DFT results

Formula & Symmetry & Method & Result \\
\hline
SnCa$_{4}$Te$_{5}$ & I4/mmm & r2SCAN+rVV10 & nearest neighbours (Ca–Te) 3.17 Å; nearest neighbours (Sn–Te) 3.17 Å \\
SrMnF4 & I41/a & r2SCAN+U & nearest neighbours (Mn–F) 2.04 Å; nearest neighbours (Sr–F) 2.47 Å \\
BaRh2P2 & C2/c & r²SCAN & nearest neighbours (Rh–P) 2.29 Å; nearest neighbours (Ba–P) 3.21 Å \\
TmPt2Si2 & I4/mmm & r²SCAN & nearest neighbours (Si–Si) 2.29 Å; nearest neighbours (Pt–Si) 2.44 Å; nearest neighbours (Tm–Si) 3.15 Å \\
9R Na & - & r²SCAN & nearest neighbours (Na–Na) 3.76 Å \\
SnGaCa$_{2}$ & Amm2 & r²SCAN & nearest neighbours (Ga–Sn) 2.76 Å; nearest neighbours (Ca–Ga) 3.21 Å \\
OsAgSr$_{2}$O$_{6}$ & P$\bar{1}$ & r²SCAN & nearest neighbours (Os–O) 1.86 Å; nearest neighbours (Ag–O) 2.22 Å; nearest neighbours (Sr–O) 2.49 Å \\
Zn$_{4}$Rh$_{5}$Nb & P4/mmm & r²SCAN & nearest neighbours (Rh–Zn) 2.57 Å; nearest neighbours (Nb–Rh) 2.66 Å \\
AuNi$_{2}$Sc$_{8}$ & C2/m & r²SCAN & nearest neighbours (Sc–Ni) 2.53 Å; nearest neighbours (Sc–Au) 2.85 Å; nearest neighbours (Sc–Sc) 3.09 Å \\
NpAlAcO$_{6}$ & P312 & r2SCAN+U & nearest neighbours (Al–O) 1.93 Å; nearest neighbours (Np–O) 2.06 Å; nearest neighbours (Ac–O) 2.54 Å \\
ordered W$_{0.25}$Mo$_{0.75}$Se$_{0.5}$S$_{1.5}$ & P$\bar{6}$m2 & r2SCAN+rVV10 & nearest neighbours (Mo–S) 2.41 Å; nearest neighbours (W–Se) 2.51 Å \\
Rh$_{6}$YP$_{4}$ & P$\bar{6}$m2 & r²SCAN & nearest neighbours (Rh–P) 2.32 Å; nearest neighbours (Y–P) 2.94 Å \\
PuCuSrO$_{5}$ & C2/c & r2SCAN+U & nearest neighbours (Cu–O) 1.87 Å; nearest neighbours (Pu–O) 1.93 Å; nearest neighbours (Sr–O) 2.46 Å \\
Cd$_{2}$Rb$_{2}$PoO$_{6}$ & C2/m & r²SCAN & nearest neighbours (Po–O) 2.07 Å; nearest neighbours (Cd–O) 2.32 Å; nearest neighbours (Rb–O) 2.85 Å \\
TiPbO$_{3}$ & R$\bar{3}$ & r²SCAN & nearest neighbours (Ti–O) 1.95 Å; nearest neighbours (Pb–O) 2.23 Å \\
AgCu$_{4}$Pd$_{15}$ & P4/mmm & r²SCAN & nearest neighbours (Pd–Cu) 2.70 Å; nearest neighbours (Pd–Pd) 2.70 Å; nearest neighbours (Pd–Ag) 2.74 Å \\